PBEsol predicts that PtPdZn₄ (C2/m) has an electronic density of states near the Fermi level (within about 0.2 eV) of 0.280 states/eV per atom, a G_Hill of 49.23 GPa, a Young's modulus (Voigt–Reuss–Hill average) of 133.4 GPa, a Hill-averaged Poisson ratio of 0.355, a polycrystalline longitudinal elastic wave velocity vl of 4.410 km s⁻¹ and a polycrystalline transverse sound velocity of 2.089 km s⁻¹.
optPBE-vdW gives Rh₄Ni (I4/m) an electronic density of states near the Fermi level (within about 0.4 eV) of 1.549 states/eV per atom.
HSE06 predicts that the (100) surface plane of CdZn₄S₅ (Imm2) (5.8 Å thick film) has a surface energy per unit area of 0.48 J m⁻².
r2SCAN+SOC gives neutral antisite Cu on the P sublattice (site 1 of 3) in Sr₂AgCu₃P₄ (P4̄m2) (30-atom cell, chemical potentials of the pure elements) (remark: doubtful: it includes the strain energy of another functional's geometry) a ΔEf of 0.31 eV.